DFT results

## chalcopyrite ZnSnN2 [I-42d], (110) surface, 5.0 Å film
DFT (r2SCAN) results
E_vac − E_CBM: 4.72 eV

## ZnSe [Pmmn], (100) surface, 8.0 Å film
SCAN+rVV10 results
E_vac − E_CBM: 3.90 eV
experiment: ZnSe (F-43m): electron affinity = 4.09 eV (approximate value)

## Ga4In2As3Sb3 [P31m], (10-10) slab, 12.7 Å thick film
DFT (r2SCAN) results
E_vac − E_CBM: 3.95 eV

## NiK2F4 [I4/mmm], (001) slab, 6.5 Å thick film
sX-LDA results
remark: not the ground state
E_vac − E_CBM: 0.77 eV

## InZnRbAs2 [C2/m], (100) slab, 13.5 Å thick film
HISS results
E_vac − E_CBM: 3.04 eV

## MgCN2 [P6_3/mmc], (11-20) slab, 6.5 Å thick film
DFT (r2SCAN) results
E_vac − E_CBM: 1.79 eV

## Tl5Br4I [C2/m], (100) surface, 13.5 Å film
DFT-PBEsol results
E_vac − E_CBM: 3.13 eV

## SrHOI [P63mc], (11-20) surface, 6.3 Å film
DFT-PBEsol results
E_vac − E_CBM: 1.97 eV

## CsAuSe3 [C2/c], (001) surface, 7.1 Å film
BLYP results
E_vac − E_CBM: 2.75 eV

## wolframite-type ScTaO4 [P2/c], (110) surface, 3.7 Å film
DFT (LDA) results
E_vac − E_CBM: 3.44 eV

## SnSSe [P6_3mc], sheet, 2-layer
LAK results
remark: doubtful
E_vac − E_CBM: 5.57 eV

## LiBC [P63/mmc], (11-20) surface, 8.2 Å film
DFT-PBEsol results
E_vac − E_CBM: 3.42 eV